Simulation summary

orthorhombic TaNbWVS$_{8}$ [Pmm2, no. 25] by rVV10 => average volume per atom 19.3 Å³/atom
La8Bi2AsP3Te2 [C2/m] by r²SCAN => average volume per atom 31.7 Å³/atom
TiNb2Si6 [C222] by r²SCAN => average volume per atom 14.4 Å³/atom
tetragonal MgCu$_{2}$GeO$_{4}$ [I$\bar{4}$, no. 82] by LDA => average volume per atom 11.4 Å³/atom